Calculated properties

1. Sr2TiSnO6 in P4/mbm: DFT-PBEsol total energy with respect to the I4/m-ordered phase -1.967 meV/atom
2. Sr2ZrSnO6 in P4/mbm, No. 127: DFT-r2SCAN total energy with respect to the I4/m-ordered phase 9.371 meV/atom
3. Ba2ZrSnO6 in P4/mmm, No. 123, P4/mmm site ordering, fraction of unlike pairs = 67%: rigid-ion Morse (force field) total energy with respect to the I4/m-ordered phase 1.175 meV/atom
4. Sr2TiIrO6 in P4/mcc, No. 124: PBE+U (remark: doubtful: it includes the strain energy of another functional's geometry) total energy with respect to the I4/m-ordered phase 17.48 meV/atom